DFT results

When orthorhombic Mg₂PdIn₅ (Cmcm) is calculated with DFT (r2SCAN), the Re(ε) at 633 nm is -34 and the imaginary part of the dielectric function at 633 nm is 23.
When monoclinic Pr₂Co₂Al (C2/c) is calculated with DFT (r2SCAN), the Re(ε) at 633 nm is -2.8 and the imaginary part of the dielectric function at 633 nm is 25.
We ran DFT (r2SCAN) on HfZrP2 (P63mc) and found that its Re(ε) at 633 nm is -2.2 and its imaginary part of the dielectric function at 633 nm is 20.
When monoclinic BaAu₂Bi₂ (P2₁/m) is calculated with r²SCAN+rVV10, the Re(ε) at 633 nm is 1.8 and the imaginary part of the dielectric function at 633 nm is 16.
When Ag2Au6Si (P-62m) is calculated with DFT (r2SCAN), the Re(ε) at 633 nm is -17 and the imaginary part of the dielectric function at 633 nm is 15.
We ran DFT (r2SCAN) on Ag5Zn6 (Immm) and found that its Re(ε) at 633 nm is -17 and its imaginary part of the dielectric function at 633 nm is 11.
When CeAu3Al7 (R-3c) is calculated with DFT (r2SCAN), the Re(ε) at 633 nm is 4.5 and the imaginary part of the dielectric function at 633 nm is 31.
When monoclinic Zn(NH₃)₂Cl (C2/c) is calculated with r²SCAN+rVV10, the Re(ε) at 633 nm is 2.3 and the imaginary part of the dielectric function at 633 nm is 0.17.
When monoclinic Sr₂Au₆InAl (C2/m) is calculated with DFT (r2SCAN), the Re(ε) at 633 nm is -9.7 and the imaginary part of the dielectric function at 633 nm is 14.
We ran DFT (r2SCAN) on tetragonal GdCr₂Si₂ (I4/mmm) and found that its Re(ε) at 633 nm is 12 and its imaginary part of the dielectric function at 633 nm is 25.
We ran DFT (r2SCAN) on orthorhombic SrGa₂ (Imma) and found that its Re(ε) at 633 nm is 10 and its imaginary part of the dielectric function at 633 nm is 26.
When Mg5Ga4Al (P4/mmm) is calculated with DFT (r2SCAN), the Re(ε) at 633 nm is -16 and the imaginary part of the dielectric function at 633 nm is 27.
When Y3Rh2IrSn3 (P-62m) is calculated with DFT (r2SCAN), the Re(ε) at 633 nm is 7.5 and the imaginary part of the dielectric function at 633 nm is 16.
When rhombohedral Zr₃Ru₄Al (R3̄m) is calculated with DFT (r2SCAN), the Re(ε) at 633 nm is 13 and the imaginary part of the dielectric function at 633 nm is 20.
We ran r²SCAN+rVV10 on tetragonal Sr₂SnBi₂ (P4/mbm) and found that its Re(ε) at 633 nm is -0.43 and its imaginary part of the dielectric function at 633 nm is 14.
When tetragonal Ca₂Pd₄GeSb₃ (P4̄m2) is calculated with DFT (r2SCAN), the Re(ε) at 633 nm is -8.1 and the imaginary part of the dielectric function at 633 nm is 8.6.